Relaxed structures from a DFT study of an O vacancy near the interface of orthorhombic HfO2(100) on amorphous Al2O3

They can include metastable forms and reference structures, such as a clean host or a free molecule. Learned potentials proposed many of the starting structures, and made any amorphous part.

A periodic cell (Al54Hf50O180, charge +2), relaxed in HSE06:
284
Lattice="11.2608 0 0 0.0512 11.2991 0 0 0 24.4026" pbc="T T T"
O 7.084 3.975 0.03
O 6.124 1.622 0.082
O 3.588 8.157 0.115
O 7.52 8.622 0.092
O 4.487 10.768 0.053
O 4.666 4.482 0.226
O 8.604 6.083 0.168
O 1.448 3.263 0.347
O 1.975 11.192 0.281
O 10.051 10.05 0.364
O 8.874 2.191 0.508
O 11.109 6.478 0.529
Hf 6.37 11.111 0.931
Hf 4.118 6.356 1.044
Hf 8.817 4.247 1.161
Hf 11.049 8.344 1.234
Hf 1.905 1.61 1.443
Hf 1.044 5.072 1.449
Hf 3.26 9.73 1.428
Hf 5.527 3.077 1.476
Hf 7.518 7.188 1.5
Hf 9.773 0.62 1.556
O 3.815 1.866 1.84
O 8.11 10.885 1.952
O 10.588 4.054 2.114
O 1.522 8.7 2.084
O 5.883 6.161 2.221
O 9.41 7.909 2.408
O 5.046 10.213 2.437
O 2.78 5.635 2.516
O 0.335 1.126 2.562
O 7.285 3.438 2.566
O 6.062 1.224 2.685
O 3.829 8.003 2.702
O 8.327 5.662 2.787
O 10.502 10.236 2.842
O 1.593 3.37 2.858
O 2.591 11.093 2.977
O 0.393 6.422 3.089
O 7.062 8.52 3.092
O 9.332 1.785 3.216
O 4.871 3.954 3.242
Hf 4.359 0.666 3.718
Hf 8.742 9.623 3.686
Hf 11.053 2.9 3.826
Hf 2.111 7.421 3.771
Hf 6.565 5.129 3.86
Hf 7.517 1.857 4.094
Hf 3.063 4.086 4.141
Hf 9.836 6.368 4.073
Hf 5.3 8.615 4.081
Hf 0.767 10.852 4.117
O 3.179 2.027 4.636
O 7.692 11.083 4.626
O 9.954 4.347 4.687
O 5.413 6.593 4.698
O 0.95 8.83 4.653
O 0.136 1.296 5.142
O 2.393 5.837 5.114
O 9.172 8.098 5.073
O 4.66 10.371 5.072
O 6.896 3.554 5.193
O 5.77 1.306 5.346
O 3.533 8.104 5.35
O 1.294 3.544 5.415
O 8.051 5.83 5.358
O 10.335 10.342 5.414
O 8.8 2.049 5.827
O 11.065 6.565 5.806
O 6.577 8.836 5.793
O 2.088 11.06 5.792
O 4.302 4.298 5.859
Hf 1.936 1.79 6.392
Hf 8.692 4.093 6.412
Hf 4.195 6.354 6.397
Hf 10.952 8.604 6.388
Hf 6.478 10.865 6.369
Hf 9.927 0.622 6.722
Hf 5.46 2.869 6.745
Hf 0.942 5.133 6.723
Hf 7.715 7.401 6.705
Hf 3.234 9.664 6.725
O 3.759 1.707 7.293
O 10.517 3.976 7.308
O 6.039 6.237 7.252
O 1.517 8.558 7.288
O 8.273 10.774 7.294
O 0.462 1.109 7.724
O 2.718 5.651 7.696
O 9.488 7.927 7.743
O 7.237 3.404 7.765
O 5.031 10.17 7.761
O 6.121 1.141 7.996
O 1.597 3.375 8.03
O 8.403 5.653 7.962
O 3.88 7.923 7.963
O 10.604 10.16 7.999
O 0.38 6.273 8.444
O 7.149 8.485 8.446
O 9.37 1.749 8.477
O 4.888 3.96 8.484
O 2.686 10.761 8.479
Hf 4.371 0.57 9.012
Hf 11.064 2.844 9.023
Hf 6.592 5.13 8.994
Hf 2.112 7.356 8.978
Hf 8.822 9.669 9.043
Hf 3.081 3.988 9.345
Hf 9.838 6.36 9.332
Hf 0.823 10.765 9.28
Hf 7.566 1.834 9.402
Hf 5.361 8.537 9.376
O 5.336 6.5 9.81
O 3.183 1.947 9.91
O 0.932 8.76 9.905
O 10.032 4.339 9.986
O 7.69 11.107 9.95
O 2.422 5.716 10.216
O 0.182 1.187 10.285
O 6.953 3.566 10.354
O 9.254 8.088 10.394
O 8.021 5.846 10.511
O 4.721 10.297 10.477
O 3.501 8.032 10.621
O 10.271 10.379 10.594
O 5.716 1.316 10.661
O 1.3 3.453 10.684
O 6.72 8.837 10.999
O 8.839 2.018 11.146
O 4.321 4.227 11.205
O 11.057 6.588 11.167
O 2.087 10.875 11.167
Hf 1.871 1.552 11.481
Hf 8.594 4.133 11.621
Hf 4.081 6.258 11.582
Hf 11.009 8.707 11.614
Hf 6.499 10.805 11.659
Hf 0.79 5.029 11.849
Hf 7.846 7.375 11.927
Hf 9.97 0.598 12.124
Hf 5.342 2.729 12.141
Hf 3.38 9.516 12.066
O 5.89 6.757 12.321
O 10.412 4.078 12.628
O 8.397 10.61 12.646
O 3.416 1.946 12.696
O 2.351 5.891 12.691
O 1.484 8.497 12.763
O 0.403 1.603 12.9
O 7.088 3.393 12.935
O 8.338 5.681 13.06
O 9.661 8.047 13.108
O 11.043 10.295 13.098
O 6.134 0.924 13.155
O 5.201 9.775 13.157
O 3.81 7.689 13.364
Al 5.624 7.746 13.835
O 7.383 8.197 13.809
O 9.386 1.923 13.876
Al 10.916 2.922 13.896
O 1.374 3.835 13.871
O 2.855 10.389 13.864
Al 2.105 7.149 13.964
Al 8.677 9.461 14.02
Al 2.9 2.852 14.123
O 4.432 3.731 14.093
Al 1.188 9.864 14.158
Al 7.879 2.69 14.319
O 0.332 6.323 14.43
Al 7.701 5.707 14.695
Al 10.162 7.316 14.707
Al 6.403 0.307 14.772
O 5.957 6.036 14.772
Al 4.229 9.881 14.924
Al 4.551 5.087 15.132
O 2.825 5.816 15.247
O 7.795 10.5 15.215
Al 0.917 4.883 15.317
O 1.586 8.357 15.272
O 8.05 4.105 15.378
O 5.266 8.448 15.431
O 10.022 8.996 15.401
O 6.96 1.788 15.469
O 2.36 2.098 15.512
O 10.752 3.817 15.55
O 0.8 10.898 15.631
O 8.941 6.529 15.724
O 5.079 11.243 15.741
Al 1.692 0.882 16.446
O 3.271 9.85 16.463
Al 9.317 3.978 16.609
Al 11.018 9.875 16.59
O 4.404 4.89 16.929
Al 6.164 8.072 16.904
Al 2.233 8.597 16.916
Al 8.248 10.236 16.893
Al 2.897 5.781 17.037
Al 7.296 1.964 17.156
O 9.046 2.319 17.218
O 1.227 5.179 17.154
O 7.895 8.561 17.287
O 6.648 6.404 17.405
O 9.836 10.843 17.445
Al 4.371 10.905 17.4
O 7.349 0.267 17.723
O 0.52 1.398 17.703
Al 8.562 6.819 17.656
O 2.827 0.593 17.779
O 3.089 7.314 17.787
O 0.761 9.067 17.825
O 5.378 9.303 17.839
O 6.406 3.189 17.889
Al 5.908 4.827 17.886
O 8.96 5.033 17.974
Al 10.109 1.225 18.102
O 10.378 7.037 18.306
Al 0.284 5.72 18.586
O 5.107 0.121 18.934
Al 1.69 1.055 19.083
Al 0.131 8.2 19.325
Al 6.981 0.006 19.427
O 1.381 6.779 19.504
Al 5.041 9.244 19.523
O 5.721 4.937 19.641
O 10.099 2.03 19.723
O 10.805 4.637 19.748
O 7.947 6.765 19.708
O 1.623 2.703 19.85
O 3.248 9.282 19.752
Al 9.001 5.094 19.942
Al 3.037 7.481 19.873
O 4.919 7.485 19.865
O 0.613 11.134 19.974
O 8.707 0.096 20.105
O 9.885 8.821 20.146
O 6.719 1.559 20.296
O 8.041 3.66 20.28
Al 6.25 6.443 20.313
O 2.895 0.612 20.411
Al 4.69 0.964 20.385
O 4.473 2.71 20.353
Al 0.026 3.107 20.418
Al 6.201 3.375 20.436
O 6.442 9.928 20.354
Al 8.513 1.924 20.619
Al 10.248 10.538 20.62
Al 2.089 10.264 20.714
O 0.964 8.818 20.911
Al 2.922 2.724 21.062
Al 8.896 7.648 21.134
O 9.306 5.947 21.555
O 3.052 7.16 21.788
O 5.021 0.246 21.975
O 2.357 4.198 22.003
O 6.4 6.233 22.044
O 7.746 8.678 22.028
O 0.073 2.713 22.142
Al 6.336 10.227 22.114
O 6.152 3.525 22.251
O 8.615 2.055 22.388
O 0.482 6.375 22.432
Al 0.303 8.137 22.415
O 2.8 10.084 22.354
O 10.355 10.514 22.36
Al 2.122 5.858 22.609
O 5.301 8.842 22.553
O 2.778 1.798 22.704
Al 3.604 8.549 22.806
O 9.856 7.966 22.903
Al 3.577 0.204 23.077
Al 1.542 3.011 23.074
Al 6.589 7.734 23.094
Al 10.047 5.996 23.301
Al 10.025 2.444 23.438
Al 7.182 2.509 23.361
Al 6.008 4.981 23.38
Al 8.816 9.523 23.413
O 7.421 10.824 23.412
O 10.06 4.207 23.823
O 0.856 8.975 23.842
Al 0.256 10.703 23.775
O 11.022 1.111 24.247
O 2.397 5.781 24.348
O 5.876 6.659 24.303

A periodic cell (Al54Hf50O180, charge +1, net moment 1 μB), relaxed in HSE06:
284
Lattice="11.2608 0 0 0.0512 11.2991 0 0 0 24.4026" pbc="T T T"
O 7.087 3.954 0.037
O 6.175 1.587 0.088
O 3.61 8.151 0.127
O 7.477 8.674 0.12
O 4.495 10.724 0.094
O 1.379 3.404 0.166
O 4.672 4.471 0.237
O 8.59 6.098 0.162
O 10.052 10.045 0.369
O 8.943 2.182 0.483
O 11.093 6.463 0.516
O 1.825 10.966 0.525
Hf 6.4 11.066 0.952
Hf 1.902 1.666 1.133
Hf 8.826 4.24 1.137
Hf 4.134 6.364 1.06
Hf 11.06 8.327 1.22
Hf 1.065 5.069 1.414
Hf 9.839 0.622 1.548
Hf 5.518 3.027 1.461
Hf 7.527 7.195 1.506
Hf 3.246 9.7 1.475
O 3.766 1.801 1.822
O 8.149 10.901 1.967
O 10.599 4.035 2.074
O 1.54 8.565 2.074
O 5.904 6.163 2.228
O 9.428 7.904 2.406
O 0.43 1.147 2.484
O 7.293 3.406 2.547
O 2.798 5.629 2.513
O 5.089 10.181 2.462
O 6.05 1.204 2.681
O 3.856 7.967 2.724
O 1.63 3.384 2.763
O 8.339 5.647 2.779
O 10.549 10.234 2.835
O 0.398 6.366 3.112
O 7.093 8.512 3.116
O 2.659 10.886 3.138
O 9.375 1.761 3.212
O 4.88 3.929 3.224
Hf 4.341 0.632 3.713
Hf 8.785 9.62 3.69
Hf 11.112 2.882 3.762
Hf 6.577 5.105 3.846
Hf 2.117 7.396 3.775
Hf 7.535 1.829 4.069
Hf 3.065 4.065 4.107
Hf 9.852 6.335 4.069
Hf 5.319 8.61 4.086
Hf 0.812 10.848 4.097
O 3.172 2.005 4.627
O 7.701 11.062 4.627
O 9.969 4.308 4.665
O 5.437 6.573 4.703
O 0.952 8.813 4.652
O 0.155 1.286 5.114
O 2.411 5.811 5.116
O 9.187 8.076 5.073
O 4.68 10.357 5.108
O 6.913 3.528 5.174
O 5.781 1.292 5.342
O 1.305 3.535 5.38
O 8.064 5.805 5.359
O 3.547 8.086 5.36
O 10.331 10.329 5.403
O 8.797 2.021 5.824
O 4.316 4.278 5.844
O 11.074 6.546 5.814
O 6.589 8.821 5.811
O 2.077 11.046 5.838
Hf 1.942 1.779 6.381
Hf 8.708 4.065 6.391
Hf 4.208 6.333 6.388
Hf 10.961 8.594 6.375
Hf 6.483 10.855 6.367
Hf 9.938 0.606 6.707
Hf 5.47 2.854 6.731
Hf 0.957 5.117 6.712
Hf 7.729 7.384 6.702
Hf 3.247 9.65 6.728
O 3.764 1.693 7.292
O 10.531 3.958 7.297
O 6.049 6.226 7.255
O 1.524 8.54 7.292
O 8.282 10.766 7.301
O 0.462 1.108 7.717
O 2.729 5.639 7.699
O 9.497 7.919 7.745
O 7.242 3.396 7.752
O 5.043 10.159 7.781
O 6.126 1.133 8.002
O 1.609 3.365 8.021
O 8.417 5.638 7.964
O 3.888 7.911 7.974
O 10.615 10.151 7.996
O 0.388 6.253 8.448
O 9.375 1.743 8.476
O 4.894 3.951 8.483
O 7.158 8.467 8.457
O 2.696 10.747 8.497
Hf 4.375 0.564 9.015
Hf 11.068 2.838 9.014
Hf 6.6 5.123 8.988
Hf 2.115 7.348 8.978
Hf 8.826 9.663 9.041
Hf 3.089 3.985 9.342
Hf 9.843 6.355 9.33
Hf 0.829 10.757 9.277
Hf 7.574 1.828 9.397
Hf 5.367 8.532 9.382
O 5.345 6.491 9.82
O 3.19 1.945 9.918
O 0.934 8.754 9.91
O 10.034 4.33 9.987
O 7.692 11.101 9.959
O 2.431 5.711 10.223
O 0.19 1.182 10.279
O 6.972 3.563 10.342
O 9.257 8.083 10.396
O 8.025 5.845 10.518
O 4.724 10.295 10.492
O 3.505 8.029 10.632
O 10.27 10.378 10.596
O 5.719 1.319 10.671
O 1.302 3.452 10.682
O 6.722 8.84 11.011
O 8.843 2.014 11.151
O 4.327 4.223 11.214
O 11.062 6.584 11.172
O 2.09 10.872 11.179
Hf 1.869 1.55 11.482
Hf 8.593 4.13 11.621
Hf 4.081 6.255 11.593
Hf 11.006 8.706 11.617
Hf 6.496 10.806 11.667
Hf 0.792 5.024 11.852
Hf 7.839 7.373 11.936
Hf 9.969 0.596 12.13
Hf 3.378 9.51 12.082
Hf 5.326 2.719 12.158
O 5.882 6.77 12.337
O 10.409 4.083 12.634
O 3.4 1.951 12.716
O 2.348 5.886 12.707
O 8.391 10.622 12.668
O 1.48 8.495 12.771
O 0.396 1.613 12.898
O 7.079 3.385 12.938
O 8.321 5.676 13.072
O 9.641 8.052 13.1
O 11.05 10.3 13.091
O 6.101 0.919 13.168
O 5.193 9.769 13.178
O 3.8 7.682 13.378
O 7.367 8.201 13.824
O 9.383 1.93 13.886
Al 10.913 2.929 13.908
O 1.362 3.839 13.891
Al 5.606 7.767 13.856
O 2.847 10.394 13.878
Al 2.096 7.149 13.981
Al 8.647 9.469 14.043
O 4.408 3.735 14.121
Al 2.88 2.847 14.151
Al 1.177 9.871 14.17
Al 7.879 2.701 14.328
O 0.314 6.338 14.435
Al 7.678 5.712 14.706
Al 10.137 7.323 14.701
Al 6.37 0.324 14.791
O 5.932 6.044 14.786
Al 4.197 9.907 14.968
Al 4.515 5.104 15.15
O 7.751 10.507 15.233
Al 0.905 4.904 15.331
O 2.791 5.814 15.294
O 1.593 8.37 15.277
O 8.05 4.111 15.394
O 10.005 9.006 15.38
O 6.952 1.803 15.472
O 2.328 2.082 15.531
O 5.226 8.466 15.462
O 10.742 3.821 15.564
O 0.771 10.913 15.633
O 8.907 6.558 15.722
O 5.045 11.279 15.773
Al 1.65 0.885 16.493
O 3.227 9.908 16.506
Al 9.314 3.963 16.637
Al 10.963 9.908 16.582
O 4.393 4.895 16.941
Al 2.202 8.625 16.929
Al 8.165 10.267 16.928
Al 6.108 8.108 16.951
Al 2.874 5.765 17.121
Al 7.272 1.989 17.163
O 1.173 5.223 17.159
O 9.021 2.314 17.273
O 7.842 8.585 17.294
O 6.614 6.433 17.421
O 9.764 10.85 17.433
Al 4.334 10.962 17.453
Al 8.532 6.85 17.644
O 7.24 0.295 17.734
O 0.46 1.366 17.739
O 2.796 0.655 17.839
O 3.078 7.346 17.789
O 0.72 9.111 17.812
O 6.392 3.222 17.889
Al 5.89 4.856 17.898
O 5.345 9.378 17.873
O 8.959 5.062 17.969
Al 10.053 1.19 18.199
O 10.322 7.103 18.284
Al 0.238 5.796 18.572
O 5.011 0.182 19.046
Al 1.637 1.099 19.145
Al 0.075 8.27 19.314
Al 6.897 0.104 19.459
O 1.31 6.882 19.48
Al 5.008 9.307 19.567
O 1.648 2.861 19.705
O 5.707 4.96 19.66
O 7.924 6.79 19.708
O 10.132 2.122 19.753
O 10.802 4.72 19.762
Al 3.032 7.463 19.833
O 3.209 9.288 19.791
Al 8.994 5.144 19.94
O 4.926 7.532 19.858
O 8.736 0.186 19.993
O 0.526 11.148 19.97
O 9.82 8.86 20.144
Al 3.035 3.844 20.238
O 6.758 1.635 20.325
O 4.425 2.807 20.295
O 8.041 3.721 20.279
Al 6.235 6.475 20.323
Al 4.425 1.062 20.446
Al 0.066 3.192 20.406
Al 6.217 3.389 20.45
O 6.457 9.971 20.355
O 2.727 0.603 20.515
Al 8.54 1.999 20.613
Al 10.199 10.563 20.64
Al 2.027 10.264 20.752
O 0.887 8.861 20.928
Al 8.862 7.673 21.139
O 9.281 5.978 21.552
O 3.023 7.202 21.78
O 2.505 4.298 21.912
O 4.987 0.294 21.956
O 7.713 8.684 22.043
O 0.216 2.753 22.104
O 6.363 6.247 22.052
Al 6.32 10.26 22.106
O 6.177 3.513 22.261
O 8.693 2.079 22.375
O 0.467 6.35 22.416
Al 0.267 8.107 22.395
O 2.762 10.096 22.408
O 10.295 10.523 22.384
O 5.274 8.875 22.541
Al 2.123 5.91 22.627
Al 3.577 8.561 22.825
Al 1.782 2.987 22.91
O 9.826 7.967 22.895
Al 3.64 0.161 23.12
Al 6.555 7.757 23.106
Al 10.021 5.995 23.291
O 2.737 1.624 23.398
Al 7.246 2.49 23.37
Al 10.139 2.472 23.408
Al 6.014 4.969 23.391
Al 8.811 9.549 23.407
O 7.42 10.847 23.384
O 10.003 4.222 23.768
O 0.83 8.914 23.817
Al 0.274 10.656 23.803
O 11.11 1.108 24.214
O 2.426 5.828 24.345
O 5.889 6.657 24.314

A periodic cell (Al54Hf50O180), relaxed in HSE06:
284
Lattice="11.2608 0 0 0.0512 11.2991 0 0 0 24.4026" pbc="T T T"
O 7.091 3.958 0.019
O 6.182 1.595 0.083
O 1.39 3.42 0.125
O 3.61 8.164 0.12
O 7.474 8.686 0.12
O 4.495 10.743 0.086
O 4.677 4.478 0.232
O 8.592 6.104 0.162
O 10.051 10.053 0.37
O 8.965 2.191 0.496
O 11.096 6.47 0.516
O 1.828 10.976 0.518
Hf 6.404 11.07 0.939
Hf 4.133 6.374 1.046
Hf 1.9 1.684 1.1
Hf 8.829 4.242 1.13
Hf 11.062 8.332 1.214
Hf 1.073 5.072 1.39
Hf 9.847 0.63 1.544
Hf 5.52 3.033 1.453
Hf 7.526 7.201 1.499
Hf 3.247 9.713 1.464
O 3.763 1.809 1.807
O 8.149 10.914 1.966
O 10.606 4.046 2.066
O 1.541 8.576 2.067
O 5.906 6.166 2.221
O 9.428 7.913 2.402
O 0.44 1.158 2.474
O 7.295 3.412 2.538
O 2.799 5.638 2.497
O 5.093 10.188 2.453
O 6.048 1.214 2.678
O 1.636 3.394 2.745
O 3.858 7.976 2.717
O 8.342 5.654 2.776
O 10.551 10.243 2.838
O 0.401 6.378 3.106
O 7.095 8.519 3.111
O 2.665 10.885 3.139
O 9.382 1.769 3.214
O 4.882 3.935 3.216
Hf 4.342 0.639 3.707
Hf 8.785 9.627 3.685
Hf 11.119 2.89 3.752
Hf 6.58 5.113 3.84
Hf 2.118 7.407 3.766
Hf 7.539 1.835 4.064
Hf 3.068 4.074 4.096
Hf 9.857 6.343 4.063
Hf 5.32 8.619 4.08
Hf 0.818 10.858 4.093
O 3.176 2.014 4.62
O 0.957 8.823 4.649
O 7.705 11.069 4.625
O 9.977 4.316 4.659
O 5.441 6.583 4.694
O 0.161 1.296 5.108
O 2.417 5.819 5.1
O 9.192 8.086 5.069
O 4.686 10.366 5.102
O 6.919 3.534 5.163
O 5.786 1.299 5.343
O 1.312 3.544 5.371
O 8.069 5.813 5.355
O 3.551 8.096 5.356
O 10.339 10.339 5.408
O 8.801 2.027 5.822
O 4.324 4.286 5.834
O 11.079 6.556 5.808
O 6.594 8.83 5.806
O 2.084 11.057 5.835
Hf 1.946 1.789 6.38
Hf 8.713 4.073 6.388
Hf 4.213 6.342 6.382
Hf 10.966 8.603 6.377
Hf 6.487 10.863 6.369
Hf 9.941 0.616 6.71
Hf 5.474 2.863 6.729
Hf 0.96 5.126 6.707
Hf 7.735 7.393 6.701
Hf 3.252 9.659 6.729
O 6.055 6.234 7.247
O 3.767 1.705 7.292
O 10.535 3.964 7.293
O 1.528 8.552 7.289
O 8.285 10.777 7.302
O 0.467 1.118 7.712
O 7.245 3.405 7.739
O 2.729 5.652 7.676
O 9.502 7.928 7.742
O 5.046 10.17 7.776
O 6.127 1.144 8.008
O 1.614 3.375 8.018
O 8.424 5.646 7.961
O 3.894 7.919 7.97
O 10.618 10.162 8.002
O 0.393 6.26 8.443
O 9.379 1.752 8.478
O 4.899 3.963 8.476
O 7.162 8.477 8.452
O 2.7 10.755 8.496
Hf 4.38 0.57 9.025
Hf 11.075 2.846 9.018
Hf 6.611 5.13 8.985
Hf 2.123 7.353 8.976
Hf 8.83 9.671 9.049
Hf 3.098 3.981 9.343
Hf 9.851 6.36 9.337
Hf 0.835 10.761 9.286
Hf 7.579 1.829 9.407
Hf 5.372 8.538 9.386
O 5.358 6.499 9.813
O 3.188 1.946 9.922
O 0.938 8.757 9.91
O 10.04 4.334 9.989
O 7.689 11.104 9.963
O 2.459 5.714 10.193
O 0.201 1.191 10.273
O 6.994 3.573 10.326
O 9.261 8.09 10.393
O 8.034 5.853 10.516
O 4.728 10.302 10.486
O 3.514 8.034 10.629
O 10.276 10.384 10.605
O 5.719 1.333 10.691
O 1.305 3.461 10.686
O 6.727 8.846 11.008
O 8.844 2.01 11.159
O 4.338 4.217 11.211
O 11.06 6.584 11.17
O 2.094 10.879 11.185
Hf 1.865 1.555 11.495
Hf 8.586 4.133 11.627
Hf 4.082 6.254 11.588
Hf 11.013 8.706 11.626
Hf 6.487 10.811 11.682
Hf 0.774 5.016 11.875
Hf 7.837 7.376 11.939
Hf 3.377 9.504 12.097
Hf 9.966 0.598 12.157
Hf 5.307 2.723 12.204
O 5.884 6.766 12.33
O 10.388 4.077 12.643
O 3.395 1.951 12.734
O 2.34 5.908 12.657
O 8.387 10.624 12.681
O 1.487 8.494 12.769
O 0.392 1.617 12.902
O 7.086 3.37 12.943
O 8.297 5.674 13.075
O 9.635 8.051 13.095
O 11.054 10.295 13.096
O 6.091 0.916 13.187
O 5.187 9.778 13.163
O 3.805 7.678 13.382
O 7.358 8.2 13.819
O 9.396 1.927 13.907
Al 10.93 2.95 13.931
O 1.359 3.85 13.854
Al 5.606 7.726 13.871
O 2.847 10.38 13.895
Al 2.102 7.109 14
O 4.401 3.758 14.132
Al 8.64 9.461 14.054
Al 2.872 2.877 14.156
Al 1.18 9.847 14.18
Al 7.885 2.689 14.338
O 0.298 6.321 14.409
Al 7.649 5.695 14.715
Al 10.133 7.306 14.695
Al 6.35 0.312 14.811
O 5.896 6.03 14.789
Al 4.184 9.873 14.989
Al 4.413 5.149 15.192
O 2.727 5.787 15.232
O 7.744 10.502 15.243
O 1.577 8.35 15.274
O 8.067 4.101 15.396
Al 1.004 4.949 15.372
O 10.003 8.996 15.379
O 6.942 1.795 15.476
O 2.299 2.103 15.526
O 5.247 8.461 15.462
O 10.791 3.845 15.571
O 0.772 10.906 15.627
O 8.89 6.554 15.711
O 5.019 11.257 15.783
Al 1.633 0.893 16.478
O 3.235 9.812 16.532
Al 9.352 3.962 16.626
Al 10.988 9.881 16.584
Al 2.222 8.494 16.934
Al 8.179 10.256 16.934
O 4.396 4.872 16.952
Al 6.11 8.096 16.959
Al 7.29 1.983 17.162
O 9.039 2.305 17.249
O 1.177 5.213 17.213
O 7.843 8.578 17.296
O 6.632 6.42 17.407
O 9.783 10.828 17.438
Al 4.309 10.921 17.462
Al 8.535 6.84 17.631
O 7.261 0.291 17.737
O 0.455 1.369 17.725
Al 2.912 5.483 17.748
O 2.775 0.62 17.815
O 0.74 9.073 17.802
O 6.414 3.205 17.908
Al 5.908 4.839 17.878
O 3.089 7.256 17.861
O 5.355 9.364 17.892
O 8.972 5.051 17.964
Al 10.057 1.181 18.188
O 10.297 7.114 18.272
Al 0.202 5.799 18.581
O 5.005 0.2 19.027
Al 1.63 1.091 19.134
Al 0.062 8.278 19.308
Al 6.875 0.105 19.453
O 1.25 6.904 19.51
O 5.754 4.962 19.642
Al 5.002 9.279 19.582
O 10.116 2.11 19.744
O 1.63 2.822 19.707
O 7.931 6.786 19.711
O 10.784 4.715 19.78
Al 3.026 7.421 19.819
O 3.208 9.262 19.802
Al 8.986 5.134 19.948
O 4.942 7.523 19.886
O 8.716 0.176 20.012
O 0.515 11.143 19.953
Al 3.017 3.944 20.059
O 9.809 8.863 20.142
O 6.744 1.632 20.331
O 4.397 2.837 20.261
O 8.038 3.711 20.29
Al 6.248 6.468 20.322
Al 4.409 1.093 20.423
Al 0.063 3.178 20.392
Al 6.195 3.385 20.424
O 6.439 9.977 20.358
O 2.727 0.582 20.496
Al 8.53 1.99 20.613
Al 10.193 10.564 20.639
Al 2.027 10.255 20.74
O 0.864 8.887 20.942
Al 8.859 7.673 21.133
O 9.27 5.981 21.561
O 2.493 4.316 21.84
O 3.013 7.207 21.778
O 4.978 0.316 21.943
O 7.715 8.687 22.041
O 0.206 2.749 22.098
O 6.367 6.251 22.055
Al 6.303 10.28 22.1
O 6.157 3.52 22.247
O 8.685 2.08 22.381
O 0.462 6.351 22.423
Al 0.27 8.105 22.396
O 2.758 10.1 22.406
O 10.28 10.536 22.387
O 5.27 8.888 22.545
Al 2.122 5.897 22.596
Al 3.571 8.563 22.811
Al 1.799 3.004 22.85
O 9.828 7.975 22.9
Al 3.635 0.17 23.102
Al 6.553 7.767 23.099
Al 7.222 2.501 23.339
Al 10.021 6 23.283
O 2.732 1.633 23.38
Al 10.142 2.479 23.401
Al 6.011 4.975 23.378
Al 8.812 9.556 23.396
O 7.412 10.853 23.379
O 10.003 4.229 23.766
O 0.828 8.921 23.817
Al 0.271 10.661 23.795
O 11.115 1.113 24.211
O 2.435 5.834 24.323
O 5.89 6.669 24.312
